Simulation summary

When a surface Zn atom (bonded to 5 O; 3.0 Å below the adsorbate-free surface's top heavy atom) beside reacted AlEt3 (split into C4H10Al (on O) and C2H5 (on Ga)) on bare, unpassivated amorphous InGaZnO4 (adsorbate coverage of 0.86 per nm²) is calculated with r2SCAN ΔSCF on r2SCAN+rVV10 geometries (remark: its lab check passed, but had no case like this; one small patch, and a learned potential made the glass; its calibration, in a metal, may not carry over; other products may be lower), the Zn 2p3/2 core ionization energy (relative to the vacuum level of the surface with no adsorbate, calibrated using one experimental peak) is 1027.33 eV.